{"compound": "scheelite CaO4W", "method": "HSE06 hybrid DFT", "formation enthalpy [eV/atom]": -2.7, "experiment": "formation enthalpy = -1645.2 kJ/mol (single crystal, 298 K)"}
{"compound": "AlAsSrTe", "space_group": "No. 29", "method": "HSE06 hybrid DFT", "formation enthalpy [eV/atom]": -1.1}
{"compound": "Bi2O3", "space_group": "Pnma", "method": "r²SCAN+rVV10", "formation enthalpy [eV/atom]": -1.3, "experiment": "Bi2O3 (monoclinic, P21/c): formation enthalpy = -574 kJ/mol (298 K)"}
{"compound": "Ge5Si3", "space_group": "P-43m", "method": "r2SCAN meta-GGA", "formation enthalpy [eV/atom]": 0.0}
{"compound": "Cu4Mg4NiO9", "space_group": "No. 12", "method": "HSE06 hybrid DFT", "formation enthalpy [eV/atom]": -1.7}
{"compound": "SSc2Se2", "space_group": "No. 70", "method": "r²SCAN+rVV10", "formation enthalpy [eV/atom]": -2.1}
{"compound": "Ba2Si4Sr", "space_group": "No. 136", "method": "r2SCAN meta-GGA", "formation enthalpy [eV/atom]": -0.5}
{"compound": "CuCoO2", "space_group": "P63/mmc", "method": "r²SCAN+U", "formation enthalpy [eV/atom]": -1.1}
{"compound": "CuGaO6Sc2Zn", "space_group": "No. 11", "method": "r2SCAN meta-GGA", "formation enthalpy [eV/atom]": -2.6}
{"compound": "Ge23Hf7Nb42", "space_group": "No. 6", "method": "r2SCAN meta-GGA", "formation enthalpy [eV/atom]": -0.5}
{"compound": "Tl2Ge5S6", "space_group": "P21", "method": "vdW-DF3-opt2", "formation enthalpy [eV/atom]": -0.3}
{"compound": "Au11Bi6ReSb12Te6", "space_group": "No. 147", "method": "r2SCAN meta-GGA", "formation enthalpy [eV/atom]": 0.0}
{"compound": "Ca3Sb2Sn2Te2", "space_group": "No. 164", "method": "r²SCAN+rVV10", "formation enthalpy [eV/atom]": -1.1}
{"compound": "Ag2AlZr2", "space_group": "No. 127", "method": "r2SCAN meta-GGA", "formation enthalpy [eV/atom]": -0.1}
{"compound": "Ba2Ti3VAs4O2", "space_group": "Cmmm", "method": "r2SCAN meta-GGA", "formation enthalpy [eV/atom]": -1.7}
{"compound": "BeS2Zn", "space_group": "No. 8", "method": "r2SCAN meta-GGA", "formation enthalpy [eV/atom]": -1.1}
{"compound": "Hf5Hg3N3", "space_group": "No. 160", "method": "r2SCAN meta-GGA", "formation enthalpy [eV/atom]": -1.1}
{"compound": "KSr3Cu3Si5", "space_group": "P3m1", "method": "r²SCAN+rVV10", "formation enthalpy [eV/atom]": -0.2}
{"compound": "CSi", "space_group": "No. 4", "method": "r²SCANh", "formation enthalpy [eV/atom]": -0.3, "experiment": "CSi (β, F-43m): formation enthalpy = -65 kJ/mol (298.15 K)"}
{"compound": "Al16Pd7Zr6", "space_group": "No. 225", "method": "r2SCAN meta-GGA", "formation enthalpy [eV/atom]": -0.7}
{"compound": "H3KO4Ti", "space_group": "No. 167", "method": "HSE06 hybrid DFT", "formation enthalpy [eV/atom]": -1.9}
{"compound": "CuMo6Te8", "space_group": "P-1", "method": "r2SCAN meta-GGA", "formation enthalpy [eV/atom]": -0.2}
{"compound": "Ca2O3Sr", "space_group": "No. 70", "method": "r2SCAN meta-GGA", "formation enthalpy [eV/atom]": -3.1}
{"compound": "N2O5Zr4", "space_group": "No. 12", "method": "DFT (PBEsol)", "formation enthalpy [eV/atom]": -2.9}
{"compound": "scheelite-type LuO4V", "method": "HSE06 hybrid DFT", "formation enthalpy [eV/atom]": -3.1}
{"compound": "Bi2O11Y4", "space_group": "No. 5", "method": "r2SCAN meta-GGA", "formation enthalpy [eV/atom]": -2.7}
{"compound": "B18Na3Ti8", "space_group": "No. 187", "method": "r²SCAN+rVV10", "formation enthalpy [eV/atom]": -0.9}
{"compound": "Ba4Ta2S9", "space_group": "P321", "method": "r2SCAN meta-GGA", "formation enthalpy [eV/atom]": -1.9}
{"compound": "Cs3Rb2AgP2", "space_group": "P63/mmc", "method": "r2SCAN meta-GGA", "formation enthalpy [eV/atom]": -0.3}
{"compound": "MgTiVO4", "space_group": "P4122", "method": "r²SCAN+U", "formation enthalpy [eV/atom]": -3.0}
{"compound": "Ga3O12V2Y3", "space_group": "No. 230", "method": "r2SCAN meta-GGA", "formation enthalpy [eV/atom]": -3.0}
{"compound": "Na2NdPd2", "space_group": "P4/mbm", "method": "r2SCAN meta-GGA", "formation enthalpy [eV/atom]": -0.2}